Crystal & Space group & Case & Theory & Remark & Result \\
\hline
intermetallic Y$_6$PdCu$_5$ & Cmmm, no. 65 & (010) surface plane, 21.8 Å thick film & hybrid DFT (HSE06) & - & mean density of states in a window of roughly ±0.2 eV centred on E$_F$ 0.571 states/eV per atom \\
trigonal Br₆Li₂Th & #162 & two-dimensional crystal, 1 layer & rVV10 & - & calculated energy gap 3.92 eV \\
intermetallic Zr$_{10}$Ti$_2$PdIn$_3$ & Pmm2, no. 25 & widely separated impurity pair & DFT (r2SCAN) & - & shortest Ti···Ti pair distance d$_{min}$ 6.758 Å \\
Ti$_3$TaC$_3$ (titanium tantalum carbide) & Cmcm, no. 63 & - & r2SCAN+SOC & - & mean density of states in a window of roughly ±0.4 eV centred on E$_F$ 0.347 states/eV per atom \\
K$_2$SrZn$_2$SeS$_3$ & Cm, no. 8 & - & DFT (r2SCAN) & - & ΔE$_f$ -1.44 eV atom⁻¹ \\
PtPdNi2Si2Ge2 & Pm & - & DFT-PBEsol & - & mean density of states in a window of roughly ±0.4 eV centred on E$_F$ 0.316 states/eV per atom; ΔH$_{mix}$ relative to PtPdNi$_2$Ge$_4$ (Pm) and PtPdNi$_2$Si$_4$ (Pm) 10.36 meV atom⁻¹ \\
MgLa2SiO6 & I4/m & Au substituting for Mg, 1 in 4 & hybrid DFT (HSE06) & - & calculated E$_{LUMO}$ − E$_{HOMO}$ 2.342 eV; total spin moment per cell 1 μ_B; maximum site-projected spin moment 0.561 μ_B \\
Ca$_2$IrPt$_3$Si$_4$ (calcium iridium platinum silicide) & P$\bar{4}$m2, no. 115 & neutral missing Ca atom, supercell of 30 atoms & DFT (r2SCAN) & - & mean density of states in a window of roughly ±0.4 eV centred on E$_F$ 0.354 states/eV per atom \\
KRuTeO$_6$ & P312, no. 149 & - & DFT-PBEsol & not the ground state & elastic stiffness constant C$_{13}$ 19.33 GPa; elastic stiffness constant C$_{33}$ 42.53 GPa; elastic stiffness constant C$_{44}$ 13.91 GPa; maximum site-projected spin moment 1.448 μ_B; isotropic Poisson ratio (VRH) 0.299; aggregate compressional wave velocity V$_P$ 4.489 km s⁻¹ \\
Ba$_3$SrCa$_2$O$_6$ (barium strontium calcium oxide) & P$\bar{6}$2m, no. 189 & - & optB88-vdW & doubtful: it includes the strain energy of another functional's geometry & ΔH$_{mix}$ relative to BaSrO$_2$ (P$\bar{6}$m2) and BaCaO$_2$ (P$\bar{6}$m2) 2.986 meV atom⁻¹ \\
Co$_2$P$_2$O$_7$ (cobalt pyrophosphate) & P2$_1$/c, no. 14 & neutral missing O atom (site 4 of 4), supercell of 44 atoms & M05-2X & not the ground state & calculated largest energy gap near the Fermi level 8.055 eV; calculated E$_{LUMO}$ − E$_{HOMO}$ 8.055 eV; total spin moment per cell 24 μ_B; maximum site-projected spin moment 2.824 μ_B \\
Cu2HgSiTe3S & Cm & - & hybrid DFT (HSE06) & - & density 6.180 g/cm^3; average nearest-neighbor distance ⟨d$_{NN}$⟩ 2.412 Å; a-axis lattice constant 8.459 Å; lattice constant b 8.524 Å; lattice parameter c 7.072 Å; β (conventional cell) 125.7 deg \\
Sc$_2$Co$_3$Si (scandium cobalt silicide) & P6$_3$/mmc, no. 194 & (10$\bar{1}$0) surface plane, 8.6 Å thick film & HISS & doubtful: it includes the strain energy of another functional's geometry & γ$_{surf}$ -0.05 J m⁻² \\
AuCuSi (gold copper silicide) & F$\bar{4}$3m, no. 216 & Co-for-Cu substitution, 1 of 8 replaced & hybrid DFT (HSE06) & - & mean density of states in a window of roughly ±0.4 eV centred on E$_F$ 0.322 states/eV per atom \\
InCdGaF$_6$ (indium cadmium gallium fluoride) & P312, no. 149 & neutral H interstitial, supercell size: 27 atoms, reference: pure elements & SevenNet-l3i5 (machine-learned potential) & - & E$_f$ 1.45 eV \\
Si (silicon) & P2$_1$/m, no. 11 & (010) surface plane, 9.6 Å slab, dangling bonds saturated with H & HLE16 & - & ionization energy 6.27 eV \\
SrLa4Pt4 & I4/m & (100) surface, 14.3 Å film & DFT (r2SCAN) & - & WF 2.93 eV \\
W & Pm-3n & La substituting for W (12-fold site), 12.5% La & DFT (r2SCAN) & - & mean density of states in a window of roughly ±0.4 eV centred on E$_F$ 0.876 states/eV per atom \\
CoNi$_3$Si$_4$ (cobalt nickel silicide) & Pmc2$_1$, no. 26 & (010) surface plane, 11.3 Å thick film & DFT-PBEsol & - & mean density of states in a window of roughly ±0.2 eV centred on E$_F$ 0.425 states/eV per atom \\
intermetallic La$_2$Ir$_2$Ni & Immm, no. 71 & (100) surface plane, 4.3 Å thick film & hybrid DFT (HSE06) & - & mean density of states in a window of roughly ±0.2 eV centred on E$_F$ 0.573 states/eV per atom \\
ScAu2Si & Cmcm & (110) surface, 11.1 Å film & optPBE-vdW & doubtful: it includes the strain energy of another functional's geometry & γ$_{surf}$ 1.37 J m⁻² \\
BaGaAl & P4/nmm & neutral Ga vacancy, 24-atom cell, from the pure elements & r2SCAN+SOC & doubtful & E$_f$ 2.29 eV \\
Hf$_2$ZrSnS$_8$ (hafnium zirconium tin sulfide) & C2/m, no. 12 & 2D sheet, layer count 3 & HSE12 & - & calculated energy gap 2.02 eV \\
RbPdF$_6$ (rubidium palladium fluoride) & R$\bar{3}$m, no. 166 & (11$\bar{2}$0) surface plane, 3.9 Å thick film & vdW-DF3-opt1 & - & WF 8.72 eV \\
intermetallic Ca$_2$Pt$_3$CuAl$_4$ & C222, no. 21 & Ga-for-Al substitution (site 1 of 3), 1 of 12 replaced & DFT-PBEsol & - & substitution energy 0.36 eV \\
ordered Hf$_{0.5}$Zr$_{0.5}$TiAs & I4mm, no. 107 & (100) surface plane, 3.7 Å thick film & hybrid DFT (HSE06) & doubtful: it includes the strain energy of another functional's geometry & γ$_{surf}$ 2.11 J m⁻² \\
Mo$_3$S$_2$Se$_3$Te & Cm, no. 8 & 2D sheet, layer count 2 & rev-vdW-DF2 & - & hole conductivity effective mass (directional harmonic mean) 1.773 mₑ \\
HfZr2NbS8 & C2/m & sheet, 1 layer & r2SCAN+D3(BJ) & - & average nearest-neighbor distance ⟨d$_{NN}$⟩ 2.518 Å; height difference Δz between the highest and lowest atoms 2.966 Å; a-axis lattice constant 3.579 Å; lattice constant b 12.45 Å \\
Cs$_2$CdSnCl$_6$ (cesium cadmium tin chloride) & Fm$\bar{3}$m, no. 225 & I-for-Cl substitution, 1 of 18 replaced & DFT (r2SCAN) & - & substitution energy 1.02 eV \\
BeSe & P4/nmm & Sb substituting for Se, 1 in 16 & PET-OMat-S+D3(BJ) (machine-learned potential) & - & substitution energy 2.91 eV \\
CaCo4In6 & I-42m & (001) surface, 14.3 Å film & SevenNet-0 (machine-learned potential) & - & γ$_{surf}$ 0.80 J m⁻² \\
intermetallic Au$_4$Ag$_3$Sn$_2$ & C2/m, no. 12 & (100) surface plane, 17.5 Å thick film & DFT (LDA) & doubtful: it includes the strain energy of another functional's geometry & γ$_{surf}$ 1.17 J m⁻² \\